YCuSn (P63mc), on the lattice of ZrCuSn; LDA; electronic density of states near the Fermi level (within about 0.2 eV) 0.214 states/eV per atom
AuCu4In (F-43m); BEEF-vdW; electronic density of states near the Fermi level (within about 0.2 eV) 0.340 states/eV per atom
Ti3MoIr2 (Cmmm), +1% biaxial strain in the (001) plane; OFR2; electronic density of states near the Fermi level (within about 0.2 eV) 0.386 states/eV per atom; strain energy 2.618 meV atom⁻¹; average in-plane stress (tensile positive) 3.446 GPa
TiAl2 (Pmmn); optB88-vdW; electronic density of states near the Fermi level (within about 0.2 eV) 0.695 states/eV per atom
ScZrRu2 (P4/mmm); PBEsol; electronic density of states near the Fermi level (within about 0.2 eV) 0.380 states/eV per atom; average v_F 6.850 10⁵ m/s; isotropic shear modulus μ (Hill approximation) 82.01 GPa; isotropic Young's modulus in the Voigt–Reuss–Hill (VRH) scheme 213.3 GPa; elastic modulus C11 335.8 GPa; elastic modulus C12 103.9 GPa
Ta2HfC2Si (I4mm); vdW-DF3-opt2; electronic density of states near the Fermi level (within about 0.2 eV) 0.383 states/eV per atom
TiRu2RhAl2 (Cmmm); HSE06; electronic density of states near the Fermi level (within about 0.2 eV) 0.240 states/eV per atom; isotropic shear modulus μ (Hill approximation) 126.1 GPa; isotropic Young's modulus in the Voigt–Reuss–Hill (VRH) scheme 319.8 GPa; Poisson's ratio from the Hill-averaged bulk and shear moduli 0.268; isotropic aggregate V_P 6.904 km/s; S-wave velocity of the polycrystalline material 3.886 km/s
Sc2Ni2Si (Immm), -2.25% biaxial strain in the (001) plane, other dimensions held; LDA; electronic density of states near the Fermi level (within about 0.2 eV) 0.792 states/eV per atom; strain energy 18.49 meV atom⁻¹; average in-plane stress (tensile positive) -9.305 GPa
Ca4Pd (Pm-3m); r²SCAN; electronic density of states near the Fermi level (within about 0.2 eV) 0.686 states/eV per atom
Mg2RuGa3 (R-3m), ε_biax = -3% in the (0001) plane; PBEsol; electronic density of states near the Fermi level (within about 0.2 eV) 0.360 states/eV per atom; strain energy 18.01 meV atom⁻¹; average in-plane stress (tensile positive) -6.286 GPa
Au2AgAl (P4/mmm), lattice parameters set to Au2AgZn values; PBEsol; electronic density of states near the Fermi level (within about 0.2 eV) 0.247 states/eV per atom; average v_F 10.52 10⁵ m/s; intraband plasma frequency ω_p (isotropic average) 7.860 eV; ab-plane unscreened plasma frequency 7.904 eV; bare c-axis plasma frequency ω_p,c 7.770 eV; ρ_0λ averaged over transport directions 10.04 10⁻¹⁶ Ω m²
TiCu2 (P6/mmm); r²SCAN; electronic density of states near the Fermi level (within about 0.2 eV) 0.653 states/eV per atom; average v_F 4.333 10⁵ m/s; intraband plasma frequency ω_p (isotropic average) 5.200 eV; ab-plane unscreened plasma frequency 4.610 eV; bare c-axis plasma frequency ω_p,c 6.214 eV; ρ_0λ averaged over transport directions 8.727 10⁻¹⁶ Ω m²
ordered Sr0.5Ca0.5Mg2SiSn (Amm2); r²SCAN; electronic density of states near the Fermi level (within about 0.2 eV) 0.281 states/eV per atom
L12 FePt3; WC (remark: not the ground state); electronic density of states near the Fermi level (within about 0.2 eV) 1.154 states/eV per atom; average v_F 3.033 10⁵ m/s; DOS spin polarization near E_F -39.45 %; largest single-site spin moment (m_max) 3.157 μB [lab value: ordered moment 3.3 μB (for Fe)]
SrGaN (P4/nmm), [100] axis strained uniaxially by -1%; mBEEF; electronic density of states near the Fermi level (within about 0.2 eV) 0.168 states/eV per atom; strain energy 0.522 meV atom⁻¹; σ (uniaxial, tension positive) -0.744 GPa
ordered Hf0.5Zr0.5ZnCuAl (P-4m2); HSE06; electronic density of states near the Fermi level (within about 0.2 eV) 0.239 states/eV per atom